DFT results

Task: estimate the DFT (r2SCAN) result for the barium tin germanide BaSn$_2$Ge [I$\bar{4}$2m].
Answer: density 6.279 g/cm³, mean distance to the nearest neighbour 3.010 Å, lattice constant a 8.450 Å, lattice constant c 13.26 Å, mean distance from Ge to its 5 nearest neighbours 2.972 Å and mean distance from Sn to its 5 nearest neighbours 3.019 Å